Calculated properties

Formula; Space group; System; Functional; Result
Mn8Co3NiAl4; No. 215; -; PBEsol+DMFT; "largest lasting moment of a d shell in the paramagnet 2.435 μB; largest instantaneous moment of a d shell 2.890 μB"
CsTe2O6; No. 227; neutral oxygen vacancy, 36-atom supercell; mBEEF; density of states within about 0.4 eV of the Fermi level 0.047 states/eV per atom